First-principles data

Task: estimate the r²SCAN result for monoclinic Ca3Hf4O12Sr [#6].
Answer: elastic constant C11 282 GPa, elastic constant C12 91.9 GPa, elastic constant C13 122 GPa, elastic constant C22 312 GPa, elastic constant C23 93.7 GPa and elastic constant C33 309 GPa

Task: estimate the r²SCAN result for MnPt5Sb [P4/mmm].
Answer: elastic constant C11 269 GPa, elastic constant C12 163 GPa, elastic constant C13 159 GPa, elastic constant C33 267 GPa, elastic constant C44 80.4 GPa and elastic constant C66 107 GPa

Task: estimate the r2SCAN+U+rVV10 result for monoclinic Al2Cl8V [#15].
Answer: elastic constant C44 8.4 GPa, elastic constant C55 12.2 GPa, elastic constant C66 7.9 GPa, elastic constant C15 -7.9 GPa, elastic constant C25 -0.8 GPa and elastic constant C35 -4.9 GPa

Task: estimate the r²SCAN result for monoclinic V5W7 [#12].
Answer: elastic constant C11 375 GPa, elastic constant C12 181 GPa, elastic constant C13 235 GPa, elastic constant C22 436 GPa, elastic constant C23 179 GPa and elastic constant C33 379 GPa